Computed values

LAK on r2SCAN geometries run on amorphous multicomponent oxide with In, Ga and Zn cations in a mole ratio of 3:2:1, O atom (of a hydroxyl; neighbours Zn at 2.03 Å (which has 4 O), In at 2.23 Å (5 O), In at 2.24 Å (6 O); H at 0.969 Å; 0.97 Å from the defect) at interstitial H (charge +1; as a hydroxyl; nearest metals Zn at 2.3 Å, In at 2.4 Å, In at 2.6 Å, In at 2.7 Å and In at 3.5 Å) (remark: such values missed their lab check; a learned potential made the glass) finished: ¹⁷O NMR quadrupolar coupling parameter C_Q = -5.76 MHz, electric field gradient asymmetry parameter = 0.39
HSE06 on r2SCAN geometries run on amorphous indium-zinc oxide (1:2 In:Zn), O atom (bonded to 3 In and 1 Zn at 1.99 to 2.32 Å), defect-free, quenched sample 5 (remark: such values missed their lab check; a learned potential made the glass; the sign means little, as η is near 1) finished: ¹⁷O NMR quadrupolar coupling parameter C_Q = -3.96 MHz
HSE06 on r2SCAN geometries run on amorphous indium-zinc oxide (2:1 In:Zn), O atom (bonded to 4 In; 3.76 Å from the defect) at an O vacancy (charge 0; the missing O was bonded to 3 In; nearest metals In at 1.9 Å, In at 2.0 Å, In at 2.5 Å, Zn at 3.0 Å and Zn at 3.1 Å) (remark: such values missed their lab check; a learned potential made the glass) finished: ¹⁷O NMR quadrupolar coupling parameter C_Q = 3.00 MHz
HSE06 on r2SCAN geometries run on amorphous gallium-zinc oxide (5:1 Ga:Zn), O atom (bonded to 3 Ga at 1.87 to 2.02 Å), defect-free, quenched sample 8 (remark: such values missed their lab check; a learned potential made the glass) finished: ¹⁷O NMR quadrupolar coupling parameter C_Q = 6.54 MHz
LAK on r2SCAN geometries run on amorphous gallium-zinc oxide (1:5 Ga:Zn), O atom (neighbours Zn at 1.87 Å (which has 3 O), Zn at 1.89 Å (4 O), Zn at 1.89 Å (4 O), Zn at 2.20 Å (5 O); 3.66 Å from the defect) at an O vacancy (charge +2; the missing O was bonded to 4 Zn; nearest metals Zn at 2.3 Å, Zn at 2.4 Å, Zn at 2.6 Å, Zn at 3.3 Å and Zn at 3.4 Å) (remark: such values missed their lab check; a learned potential made the glass) finished: ¹⁷O NMR quadrupolar coupling parameter C_Q = 3.22 MHz, electric field gradient asymmetry parameter = 0.28
DFT (r2SCAN) run on amorphous indium-gallium oxide (1:2 In:Ga), O atom (bonded to 2 In and 1 Ga; 2.66 Å from the defect) at interstitial H (charge -1; as a hydroxyl; nearest metals Ga at 2.4 Å, Ga at 2.4 Å, Ga at 2.5 Å, In at 2.6 Å and Ga at 3.1 Å) (remark: such values missed their lab check; a learned potential made the glass; metals trap two of the electrons, and in HSE06 such forms are almost never as stable as charge +1; includes a lasting rearrangement of the glass) finished: ¹⁷O NMR quadrupolar coupling parameter C_Q = 4.71 MHz, electric field gradient asymmetry parameter = 0.45
HSE06 on r2SCAN geometries run on amorphous multicomponent oxide with In, Ga and Zn cations in a mole ratio of 4:1:1, O atom (bonded to 2 In and 1 Ga; 2.85 Å from the defect) at interstitial H (charge -1; as H on metal; nearest metals Zn at 1.7 Å, In at 1.8 Å, Ga at 2.8 Å, In at 3.3 Å and In at 3.4 Å) (remark: such values missed their lab check; a learned potential made the glass; usually not the lowest form at this charge) finished: ¹⁷O NMR quadrupolar coupling parameter C_Q = 5.17 MHz
HSE06 on r2SCAN geometries run on amorphous indium-gallium oxide (1:5 In:Ga), O atom (bonded to 1 In and 2 Ga; 3.66 Å from the defect) at interstitial H (charge +1; as a hydroxyl; nearest metals Ga at 2.3 Å, Ga at 2.6 Å, Ga at 2.8 Å, Ga at 2.8 Å and Ga at 2.8 Å) (remark: such values missed their lab check; a learned potential made the glass) finished: ¹⁷O NMR quadrupolar coupling parameter C_Q = 5.73 MHz
HSE06 on r2SCAN geometries run on amorphous In-Ga-Zn oxide (In:Ga:Zn = 2:3:1), O atom (bonded to 3 Ga; 2.85 Å from the defect) at an O vacancy (charge +2; the missing O was bonded to 2 In and 2 Ga; nearest metals Ga at 2.1 Å, In at 2.3 Å, Ga at 2.4 Å, In at 2.7 Å and Ga at 3.3 Å) (remark: such values missed their lab check; a learned potential made the glass) finished: ¹⁷O NMR quadrupolar coupling parameter C_Q = 6.35 MHz
HSE06 on r2SCAN geometries run on amorphous gallium-zinc oxide (2:1 Ga:Zn), O atom (bonded to 2 Ga and 1 Zn at 1.83 to 1.95 Å) (the highest in coupling of 4 such), defect-free, quenched sample 6 (remark: such values missed their lab check; a learned potential made the glass) finished: ¹⁷O NMR quadrupolar coupling parameter C_Q = 5.77 MHz
DFT (r2SCAN) run on InGaZnO4 in the amorphous phase, O atom (bonded to 2 Ga and 1 Zn; 2.74 Å from the defect) at an O vacancy with one H 2.3 Å away (charge -1; as H on metal; the missing O was bonded to 1 In and 2 Ga; the metals nearest to the vacant site are Ga at 1.5 Å, Zn at 1.6 Å, Zn at 2.3 Å, Ga at 2.5 Å and Ga at 3.0 Å) (remark: such values missed their lab check; a learned potential made the glass; metals trap two of the electrons, and in HSE06 such forms are almost never as stable as charge +1) finished: ¹⁷O NMR quadrupolar coupling parameter C_Q = 4.12 MHz, electric field gradient asymmetry parameter = 0.10
HSE06 on r2SCAN geometries run on amorphous indium-zinc oxide (1:3 In:Zn), O atom (bonded to 1 In and 3 Zn; 2.81 Å from the defect) at an O vacancy with one H 4.1 Å away (charge -1; as H on metal; the missing O was bonded to 1 In and 3 Zn; the metals nearest to the vacant site are In at 1.4 Å, Zn at 1.8 Å, Zn at 2.1 Å, Zn at 2.7 Å and Zn at 3.3 Å) (remark: such values missed their lab check; a learned potential made the glass; it may ionize in a larger cell; metals trap two of the electrons, and in HSE06 such forms are almost never as stable as charge +1) finished: ¹⁷O NMR quadrupolar coupling parameter C_Q = 3.27 MHz